DFT results

According to MACE-MPA-0 (machine-learned potential), a neutral Ag-on-Pd antisite in Ca4PdAg in P4/mmm (24-atom cell, from the pure elements) has a formation energy E$_{f}$ of 1.0 eV.
According to r²SCAN, a neutral La-site vacancy (V$_\text{La}$) (20-fold site) in triclinic La1 Pt5 Sb1 in P$\bar{1}$, no. 2 (42-atom supercell, elemental reference states) has a formation energy E$_{f}$ of 6.2 eV.
According to HSE, a neutral Ti-on-Bi antisite (Ti$_\text{Bi}$) in monoclinic Bi2 Cu1 Ti4 in C2/c, no. 15 (28-atom supercell, elemental reference states) (remark: doubtful: it includes the strain energy of another functional's geometry) has a formation energy E$_{f}$ of 1.6 eV.
According to HSE, a neutral Y-site vacancy (V$_\text{Y}$) in hexagonal Rh2 Sn1 Y1 in P6$_{3}$/mmc, no. 194 (32-atom supercell, elemental reference states) (remark: doubtful: it includes the strain energy of another functional's geometry) has a formation energy E$_{f}$ of 4.9 eV.
At the GGA-PBEsol level, a neutral Zn-on-In antisite (Zn$_\text{In}$) in cubic In1 Rh1 Zn1 Zr1 in F$\bar{4}$3m, no. 216 (32-atom supercell, elemental reference states) shows a formation energy E$_{f}$ of 0.4 eV.
According to PET-OMAD-S+D3(BJ) (machine-learned potential), a neutral In-site vacancy (V$_\text{In}$) (site 1 of 4) in orthorhombic In2 S1 Se1 in Imm2, no. 44 (32-atom supercell, elemental reference states) has a formation energy E$_{f}$ of 2.2 eV.
At the TM level, a neutral O-site vacancy (V$_\text{O}$) (next to 4 Ga) in rhombohedral Ga4 Mg1 O8 Zn1 in R3m, no. 160 (28-atom supercell, elemental reference states) (remark: doubtful: it includes the strain energy of another functional's geometry) shows a formation energy E$_{f}$ of 5.1 eV.
According to PET-OMat-S (machine-learned potential), a neutral Co vacancy (14-fold site) in Ru2Co2PtAl5 in P4mm (40-atom cell, from the pure elements) has a formation energy E$_{f}$ of 1.3 eV.
At the GGA-PBEsol level, a neutral Ti-on-Sb antisite (Ti$_\text{Sb}$) in hexagonal Ga3 Hf3 Sb3 Ti7 in P$\bar{6}$2m, no. 189 (32-atom supercell, elemental reference states) shows a formation energy E$_{f}$ of 2.0 eV.
At the r2SCAN+rVV10 level, a neutral vanadium-site vacancy (v$_\text{V}$) (site 1 of 2) in rhombohedral C1 Ge1 V2 in R3m, no. 160 (28-atom supercell, elemental reference states) (remark: doubtful: it includes the strain energy of another functional's geometry) shows a formation energy E$_{f}$ of 2.9 eV.
According to HSE, a neutral Ge-site vacancy (V$_\text{Ge}$) (site 4 of 9) in monoclinic Ge13 Sn3 in Cm, no. 8 (tin-rich, 32 atoms/cell) (remark: doubtful: it includes the strain energy of another functional's geometry) has a formation energy E$_{f}$ of 2.9 eV.
According to DFT-LDA, a neutral Se-site vacancy (V$_\text{Se}$) (site 7 of 7) in triclinic Ga4 In4 Se7 Te1 in P1, no. 1 (32-atom supercell, elemental reference states) (remark: doubtful: it includes the strain energy of another functional's geometry) has a formation energy E$_{f}$ of 2.5 eV.
At the r2SCAN+D4 level, a neutral S-site vacancy (V$_\text{S}$) (site 3 of 3) in trigonal Hg3 S3 Se5 Zn5 in P3m1, no. 156 (48-atom supercell, elemental reference states) shows a formation energy E$_{f}$ of 1.8 eV.
According to AM05, neutral C in an interstitial position (C$_\text{i}$) in tetragonal FeGe$_{2}$ (iron digermanide) in P4$_{2}$/mnm, no. 136 (germanium-rich, 24 atoms/cell) (remark: doubtful: it includes the strain energy of another functional's geometry) has a formation energy E$_{f}$ of 2.9 eV.
At the GGA-PBEsol level, neutral interstitial Rb (Rb$_\text{i}$) in trigonal Br6 Na1 Rb1 Te1 in P312, no. 149 (27-atom supercell, elemental reference states) shows a formation energy E$_{f}$ of -1.6 eV.
According to DFT-LDA, a neutral Pd-site vacancy (V$_\text{Pd}$) in rhombohedral Ag1 Mg4 Pd2 Rh1 in R$\bar{3}$m, no. 166 (32-atom supercell, elemental reference states) (remark: doubtful: it includes the strain energy of another functional's geometry) has a formation energy E$_{f}$ of 1.8 eV.
According to GGA-PBEsol, a neutral Ga-site vacancy (V$_\text{Ga}$) in tetragonal Au3 Ga1 Mg4 in P4/mmm, no. 123 (32-atom supercell, elemental reference states) (remark: doubtful) has a formation energy E$_{f}$ of 0.1 eV.
According to r²SCAN, a neutral Hf-on-Ti antisite (Hf$_\text{Ti}$) (site 1 of 4) in trigonal Hf1 N6 Nb1 Ti4 in P3m1, no. 156 (48-atom supercell, elemental reference states) (remark: doubtful) has a formation energy E$_{f}$ of 0.3 eV.
At the r2SCAN+rVV10 level, neutral H in an interstitial position (H$_\text{i}$) in monoclinic Al4 As7 In3 in Cm, no. 8 (42-atom supercell, elemental reference states) shows a formation energy E$_{f}$ of 1.6 eV.
At the r²SCAN level, a neutral La-site vacancy (V$_\text{La}$) (14-fold site) in tetragonal La4 Mg3 Zn1 in P4/mmm, no. 123 (32-atom supercell, elemental reference states) shows a formation energy E$_{f}$ of 1.8 eV.
According to r2SCAN+D3(BJ), a neutral Se-site vacancy (v$_\text{Se}$) (site 2 of 3) in trigonal Mo3 S5 Se3 V1 in P3m1, no. 156 (36-atom supercell, elemental reference states) has a formation energy E$_{f}$ of 2.9 eV.
According to r2SCAN+rVV10, a neutral Ta-site vacancy (V$_\text{Ta}$) in trigonal Fe1 K3 O9 Ta2 in P$\bar{3}$m1, no. 164 (30-atom supercell, elemental reference states) has a formation energy E$_{f}$ of 16.5 eV.
According to r²SCAN, a neutral N-site vacancy (V$_\text{N}$) (site 3 of 4) in monoclinic C4 N4 Ta1 Zr7 in Pm, no. 6 (32-atom supercell, elemental reference states) has a formation energy E$_{f}$ of 2.6 eV.
At the MS0 level, a neutral As-on-Sb antisite (As$_\text{Sb}$) (site 1 of 3) in orthorhombic As3 Ga5 In1 Sb3 in Pmm2, no. 25 (24-atom supercell, elemental reference states) (remark: doubtful: it includes the strain energy of another functional's geometry) shows a formation energy E$_{f}$ of -0.4 eV.
According to DFT-LDA, a neutral Sn-on-Zn antisite (Sn$_\text{Zn}$) in orthorhombic ZnSnO$_{3}$ (zinc tin trioxide) in Pnc2, no. 30 (40-atom supercell, elemental reference states) (remark: doubtful: it includes the strain energy of another functional's geometry) has a formation energy E$_{f}$ of 1.1 eV.
According to MACE-MPA-0 (machine-learned potential), a neutral Ru-on-Ir antisite (Ru$_\text{Ir}$) in rhombohedral Ir3 O8 Ru1 in R$\bar{3}$, no. 148 (24-atom supercell, elemental reference states) has a formation energy E$_{f}$ of -0.6 eV.
At the r2SCAN+rVV10 level, a neutral Pb-on-Te antisite (site 2 of 3) in Pb7SeTe6 in I4/mmm (28-atom cell, from the pure elements) (remark: doubtful) shows a formation energy E$_{f}$ of 1.8 eV.
According to PET-OMAD-S (machine-learned potential), a neutral Al-site vacancy (V$_\text{Al}$) (next to 12 Al) in monoclinic Al6 Ti1 in C2/m, no. 12 (titanium-rich, 56 atoms/cell) has a formation energy E$_{f}$ of 0.6 eV.
According to GGA-PBEsol, a neutral Y-site vacancy (V$_\text{Y}$) (6-fold site) in rhombohedral Se2 Y3 in R$\bar{3}$m, no. 166 (yttrium-rich, 35 atoms/cell) has a formation energy E$_{f}$ of 1.9 eV.
At the PET-MAD-S 1.6 (machine-learned potential) level, a neutral B-on-Pt antisite (B$_\text{Pt}$) (12-fold site) in monoclinic B1 Ca1 Pt3 in Pm, no. 6 (30-atom supercell, elemental reference states) shows a formation energy E$_{f}$ of 2.4 eV.
According to r²SCAN, a neutral Si-on-Sn antisite (Si$_\text{Sn}$) in tetragonal Si9 Sn1 in I$\bar{4}$, no. 82 (tin-rich, 40 atoms/cell) has a formation energy E$_{f}$ of -0.3 eV.
According to SevenNet-l3i5 (machine-learned potential), a neutral Hf-on-Nb antisite (Hf$_\text{Nb}$) (site 2 of 2) in trigonal Hf1 N6 Nb2 V3 in P3m1, no. 156 (48-atom supercell, elemental reference states) has a formation energy E$_{f}$ of -1.0 eV.